First-principles data

When an H atom (of a hydroxyl; nearest O at 1.026 and 1.47 Å; its O has Ga at 1.96 Å (which has 5 O), In at 2.40 Å (6 O), In at 2.53 Å (4 O), In at 2.57 Å (6 O)) at interstitial H (charge -1; as a hydroxyl; nearest metals In at 2.3 Å, Ga at 2.5 Å, In at 2.5 Å, Ga at 2.8 Å and Zn at 3.0 Å) in a-InGaZnO₄ model prepared by cooling at 3 K/ps is calculated with r²SCAN (remark: such values missed their lab check, which had only other elements; a learned potential made the glass; metals trap two of the electrons, and in HSE06 such forms are almost never as stable as charge +1), the quadrupole coupling C_Q of ²H is 0.136 MHz and the field-gradient asymmetry η is 0.12.